First-principles data

r²SCAN gives an O atom (bonded to 1 Ga and 3 Zn; 3.13 Å from the defect) at an O vacancy (charge +2; the missing O was bonded to 1 In, 1 Ga and 2 Zn; nearest metals In at 2.4 Å, Zn at 2.5 Å, Zn at 2.8 Å, Ga at 3.0 Å and Ga at 3.3 Å) in amorphous In-Ga-Zn oxide (In:Ga:Zn = 1:3:2) (remark: not checked against measurements; a learned potential made the glass; without the cell's charged background, about 0.2 eV higher per unit of positive charge; with the core hole its sign may differ) an initial-state ΔBE(O 1s) vs. the O mean in the defect-free film of 0.51 eV and an initial-state chemical shift of the O 1s XPS binding energy from the same atom's defect-free value of 0.18 eV.
r²SCAN predicts that an O atom (bonded to 1 In, 1 Ga and 1 Zn; 3.54 Å from the defect) at an O vacancy holding one H (charge -1; as H on metal; the missing O was bonded to 1 Ga and 2 Zn; nearest metals Ga at 1.9 Å, Zn at 2.0 Å, Zn at 2.5 Å, Zn at 3.5 Å and Zn at 3.6 Å) in amorphous indium gallium zinc oxide with an atomic ratio of In:Ga:Zn = 1:1:4 (remark: not checked against measurements; a learned potential made the glass; metals trap two of the electrons, and in HSE06 such forms are almost never as stable as charge +1; includes a lasting rearrangement of the glass; without the cell's charged background, about 0.2 eV higher per unit of positive charge; with the core hole its sign may differ) has an initial-state ΔBE(O 1s) vs. the O mean in the defect-free film of -0.03 eV and an initial-state chemical shift of the O 1s XPS binding energy from the same atom's defect-free value of 0.17 eV.
r²SCAN predicts that an O atom (bonded to 1 In and 3 Zn; 3.32 Å from the defect) at an O vacancy (charge 0; the missing O was bonded to 1 In, 1 Ga and 2 Zn; nearest metals Ga at 1.5 Å, In at 1.9 Å, Zn at 2.2 Å, Zn at 2.5 Å and In at 3.5 Å) in non-crystalline InGaZnO₄ formed by cooling at 270 kelvin per picosecond (remark: not checked against measurements; a learned potential made the glass; with the core hole its sign may differ) has an initial-state ΔBE(O 1s) vs. the O mean in the defect-free film of -0.17 eV and an initial-state chemical shift of the O 1s XPS binding energy from the same atom's defect-free value of 0.03 eV.
r²SCAN gives an O atom (bonded to 1 In, 2 Ga and 1 Zn; 3.48 Å from the defect) at an O vacancy (charge 0; the missing O was bonded to 3 In; nearest metals In at 1.6 Å, In at 2.0 Å, In at 2.2 Å, Ga at 3.0 Å and Zn at 3.2 Å) in amorphous indium gallium zinc oxide with an atomic ratio of In:Ga:Zn = 4:2:3 (remark: not checked against measurements; a learned potential made the glass; with the core hole its sign may differ) an initial-state ΔBE(O 1s) vs. the O mean in the defect-free film of 0.75 eV and an initial-state chemical shift of the O 1s XPS binding energy from the same atom's defect-free value of 0.05 eV.